DFT results

crystal & symmetry & system & functional & local magnetic moment on Cu in the transition state [μB] & saddle-point relaxation volume [Å^3] & shortest Cu-Al interatomic distance at the saddle point [Å] \\
\hline
Al & Fm$\bar{3}$m & copper diffusing by the vacancy mechanism, substitutional on the Al site, paired with V_Al & r2SCAN & 0 & -5.2 & 2.47 \\